Simulation summary

HISS gives a silicon–oxygen divacancy in α-quartz SiO$_2$ [P3$_2$21] (total magnetic moment 0 μB for q = +2 and 1 μB for q = +1, metastable configuration at q = +1) (remark: one charge is never the lowest (negative U); such values missed their lab check) a relaxation energy (charge +2, from the geometry of charge +1) of 2.16 eV, a Huang Rhys factor (charge +2, from the geometry of charge +1) of 56, an effective phonon energy (charge +2, along the +2/+1 configuration coordinate) of 34 meV, a relaxation energy (charge +1, from the geometry of charge +2) of 2.94 eV, a Huang Rhys factor (charge +1, from the geometry of charge +2) of 56 and an effective phonon energy (charge +1, along the +2/+1 configuration coordinate) of 49 meV.

HSE gives a pair made of an O interstitial and a single vacancy in Si (spin magnetic moments of 1 and 0 μB in charge states +1 and 0, respectively) (remark: a lower electronic state was found; such values missed their lab check) a relaxation energy (charge 0, from the geometry of charge +1) of 0.35 eV.

DD-r²SCAN gives an Ag-on-Si substitution in beta-Si$_3$N$_4$ (spin magnetic moments of 2 and 1 μB in charge states -1 and -2, respectively) (remark: such values missed their lab check) a relaxation energy (charge -1, from the geometry of charge -2) of 0.60 eV, a Huang Rhys factor (charge -1, from the geometry of charge -2) of 11, an effective phonon energy (charge -1, along the -1/-2 configuration coordinate) of 40 meV, a relaxation energy (charge -2, from the geometry of charge -1) of 0.63 eV, a Huang Rhys factor (charge -2, from the geometry of charge -1) of 12 and an effective phonon energy (charge -2, along the -1/-2 configuration coordinate) of 42 meV.

HSE gives a H interstitial in 4H-SiC (total magnetic moment 1 μB for q = 0 and 0 μB for q = -1, metastable configuration at q = -1) (remark: one charge is never the lowest (negative U); such values missed their lab check) a relaxation energy (charge 0, from the geometry of charge -1) of 0.64 eV, a Huang Rhys factor (charge 0, from the geometry of charge -1) of 9.5, an effective phonon energy (charge 0, along the 0/-1 configuration coordinate) of 63 meV, a relaxation energy (charge -1, from the geometry of charge 0) of 0.72 eV, a Huang Rhys factor (charge -1, from the geometry of charge 0) of 9.7 and an effective phonon energy (charge -1, along the 0/-1 configuration coordinate) of 70 meV.

HISS gives Ag on Hf's site in monoclinic HfO2 [P21/c] (net spin 1 μB at charge 0 and 0 μB at charge -1) (remark: one charge is never the lowest (negative U); such values missed their lab check) a relaxation energy (charge 0, from the geometry of charge -1) of 1.44 eV, a Huang Rhys factor (charge 0, from the geometry of charge -1) of 45, an effective phonon energy (charge 0, along the 0/-1 configuration coordinate) of 28 meV, a relaxation energy (charge -1, from the geometry of charge 0) of 1.56 eV, a Huang Rhys factor (charge -1, from the geometry of charge 0) of 46 and an effective phonon energy (charge -1, along the 0/-1 configuration coordinate) of 30 meV.

r²SCAN gives a pair made of a vacancy on the Ga sublattice and an As-on-N substitution in GaN (spin magnetic moments of 1 and 0 μB in charge states 0 and -1, respectively) (remark: the same atoms are lower as another defect; it has rearranged away from the named sites; one charge is never the lowest (negative U); from an extrapolated curve; such values missed their lab check) a relaxation energy (charge -1, from the geometry of charge 0) of 2.44 eV.

r²SCAN predicts that an oxygen–gallium divacancy in InGaZnO$_4$ [P2/m] (ordered-cation model, O site with local environment Ga×2, Zn×2, mean 1.99 Å, N↑ − N↓ equivalent to 1 μB at q = 0 and 0 μB at q = -1) (remark: such values missed their lab check) has a relaxation energy (charge 0, from the geometry of charge -1) of 0.42 eV, a Huang Rhys factor (charge 0, from the geometry of charge -1) of 8.8, an effective phonon energy (charge 0, along the 0/-1 configuration coordinate) of 32 meV, a relaxation energy (charge -1, from the geometry of charge 0) of 0.45 eV, a Huang Rhys factor (charge -1, from the geometry of charge 0) of 9.4 and an effective phonon energy (charge -1, along the 0/-1 configuration coordinate) of 33 meV.